Within r²SCAN, hexagonal In₃AuPd₅ in P6₃/mcm, #193 is found to have a theoretical band gap with spin-orbit coupling of 0.00 eV.

rhombohedral Ag₆TeF₁₂ in R-3, #148 was studied in r²SCAN, where its theoretical band gap with spin-orbit coupling equals 0.00 eV.

Within r²SCAN, tetragonal ZnPt₉Zr₂ in P4/mmm, #123 is found to have a theoretical band gap with spin-orbit coupling of 0.00 eV.

Within r²SCAN, cubic Cd₃CaTl₄F₁₂ in Im-3m, #229 is found to have a theoretical band gap with spin-orbit coupling of 4.01 eV.

monoclinic IrZr₂Si₂ in C2/m, #12 was studied in r²SCAN, where its theoretical band gap with spin-orbit coupling equals 0.00 eV.

tetragonal In₅Hf₂ in P4/mbm, #127 was studied in r²SCAN, where its theoretical band gap with spin-orbit coupling equals 0.00 eV.

Within HSE06, monoclinic BiPt₄P in C2/m, #12 is found to have a theoretical band gap with spin-orbit coupling of 0.00 eV.

orthorhombic ordered Hf₀.₅Zr₂.₅In in Pbam, #55 was studied in r²SCAN, where its theoretical band gap with spin-orbit coupling equals 0.00 eV.

monoclinic Pt₂NiTe₆ in C2/m, #12 was studied in HSE06, where its theoretical band gap with spin-orbit coupling equals 0.00 eV.

orthorhombic BiTi₄Sb in Cmmm, #65 was studied in r²SCAN, where its theoretical band gap with spin-orbit coupling equals 0.00 eV.

Within r²SCAN, tetragonal Sn₂ZnTm in P4/nmm, #129 (remark: 4f levels left out) is found to have a theoretical band gap with spin-orbit coupling of 0.00 eV.

Within r²SCAN, orthorhombic ZnAu₈Mg₂ in Immm, #71 is found to have a theoretical band gap with spin-orbit coupling of 0.00 eV.

Within r2SCAN+U+rVV10, orthorhombic FeI₂Cl₂ in Cmmm, #65 is found to have a theoretical band gap with spin-orbit coupling of 0.00 eV.

Within HSE06, orthorhombic Rh₂Te in Pnma, #62 is found to have a theoretical band gap with spin-orbit coupling of 0.00 eV. Experimentally, Rh2Te (phase not stated) has a band gap of 0 eV (a metal, no gap).

Within r²SCAN, orthorhombic PtRh₂Mg₃GdLa₂ in Amm2, #38 is found to have a theoretical band gap with spin-orbit coupling of 0.00 eV.

Within r²SCAN, triclinic Ir₅Ru₂Ni₂ in P-1, #2 is found to have a theoretical band gap with spin-orbit coupling of 0.00 eV.

Within r²SCAN, orthorhombic Bi₂Sc₃Se in Fddd, #70 is found to have a theoretical band gap with spin-orbit coupling of 0.00 eV.

orthorhombic SnMnBa₂Se₅ in Cmc2₁, #36 was studied in r2SCAN+rVV10, where its theoretical band gap with spin-orbit coupling equals 0.00 eV.

monoclinic TaTi₅N₆ in C2/m, #12 was studied in r²SCAN, where its theoretical band gap with spin-orbit coupling equals 0.00 eV.

tetragonal PtIrLaGe₂ in P4/nmm, #129 was studied in r²SCAN, where its theoretical band gap with spin-orbit coupling equals 0.00 eV.

Within r2SCAN+rVV10, monoclinic HfPuCl₆ in C2/m, #12 is found to have a theoretical band gap with spin-orbit coupling of 0.00 eV.

Within r²SCAN, tetragonal Pt₂RhFe in I4/mmm, #139 is found to have a theoretical band gap with spin-orbit coupling of 0.00 eV.

Sr4PdPt3 in Pmm2 was studied in r²SCAN, where its theoretical band gap with spin-orbit coupling equals 0.00 eV.

tetragonal Pt₉FeMn₂ in P4/mmm, #123 was studied in r²SCAN, where its theoretical band gap with spin-orbit coupling equals 0.00 eV.